Computed values

Task: estimate the r²SCAN result for rhombohedral K2Zr(NH2)6 (R-3c, rhombohedral).
Answer: electrons per atom (filled shells, H 1s) 0.4 and band centre from the valence band top (filled shells, H 1s) -6.00 eV

Task: estimate the r²SCAN result for monoclinic Ba2PdPt2 (C2/c, monoclinic).
Answer: electrons per atom (filled shells, Ba 5p) 6.0, band centre from the Fermi level (filled shells, Ba 5p) -13.53 eV, electrons per atom (filled shells, Pd 4d) 9.5, band centre from the Fermi level (filled shells, Pd 4d) -2.31 eV, electrons per atom (filled shells, Pt 5d) 9.3 and band centre from the Fermi level (filled shells, Pt 5d) -2.62 eV

Q: What does r²SCAN give for L21 Co2CrIn?
A: The electrons per atom (filled shells, Co 3d) is 7.9, the band centre from the Fermi level (filled shells, Co 3d) is -1.83 eV, the electrons per atom (filled shells, Cr 3d) is 5.1, the band centre from the Fermi level (filled shells, Cr 3d) is -1.66 eV, the electrons per atom (filled shells, In 5s) is 1.2 and the band centre from the Fermi level (filled shells, In 5s) is -6.66 eV.

Q: What does r²SCAN+rVV10 give for triclinic C10H10AuN2S8 (P-1, triclinic)?
A: The electrons per atom (filled shells, C 2p) is 2.7, the band centre from the valence band top (filled shells, C 2p) is -6.00 eV, the electrons per atom (filled shells, S 3p) is 4.0 and the band centre from the valence band top (filled shells, S 3p) is -4.06 eV.

Q: What does r²SCAN give for tetragonal Ir5Ga4Al (P4/mmm, tetragonal)?
A: The electrons per atom (filled shells, Ir 5d) is 8.1, the band centre from the Fermi level (filled shells, Ir 5d) is -3.73 eV, the electrons per atom (filled shells, Ga 4s) is 1.0, the band centre from the Fermi level (filled shells, Ga 4s) is -8.77 eV, the electrons per atom (filled shells, Ga 4p) is 2.2 and the band centre from the Fermi level (filled shells, Ga 4p) is -5.63 eV.

Task: estimate the r²SCAN+U result for monoclinic LaBi3Mn4O12 (Pm, monoclinic).
Answer: electrons per atom (filled shells, Bi 6p) 1.3, band centre from the valence band top (filled shells, Bi 6p) -4.72 eV, electrons per atom (filled shells, Mn 3d) 4.9, band centre from the valence band top (filled shells, Mn 3d) -4.07 eV, electrons per atom (filled shells, O 2p) 5.0 and band centre from the valence band top (filled shells, O 2p) -3.63 eV

Q: What does r²SCAN give for hexagonal Hf3NiAl3Si2 (P-62m, hexagonal)?
A: The electrons per atom (filled shells, Si 3p) is 3.0 and the band centre from the Fermi level (filled shells, Si 3p) is -3.84 eV.

Q: What does r²SCAN give for monoclinic AcPaMoO6 (Pc, monoclinic)?
A: The electrons per atom (filled shells, Ac 6d) is 1.1, the band centre from the valence band top (filled shells, Ac 6d) is -4.69 eV, the electrons per atom (filled shells, Ac 5f) is 0.4, the band centre from the valence band top (filled shells, Ac 5f) is -4.12 eV, the electrons per atom (filled shells, Pa 6d) is 1.5 and the band centre from the valence band top (filled shells, Pa 6d) is -5.21 eV.